When an O atom (neighbours Ga at 1.81 Å (which has 4 O), Ga at 1.88 Å (4 O), In at 2.18 Å (4 O); 3.3 Å from the defect) at an O vacancy with one H 2.4 Å away (charge 0; as H on metal; the missing O was bonded to 2 In and 1 Zn; the metals nearest to the vacant site are In at 1.9 Å, In at 2.3 Å, Zn at 2.4 Å, In at 3.2 Å and Zn at 3.3 Å) in amorphous InGaZnO4 of low density (5.53 g/cm³) is calculated with LAK on r²SCAN geometries (remark: not checked against measurements; a learned potential made the glass; this form is never the stable one in HSE06), the isotropic ¹⁷O hyperfine coupling is -58.2 MHz, the principal ¹⁷O hyperfine value (smallest in size) is -51.5 MHz, the principal ¹⁷O hyperfine value (middle in size) is -51.6 MHz and the principal ¹⁷O hyperfine value (largest in size) is -71.4 MHz.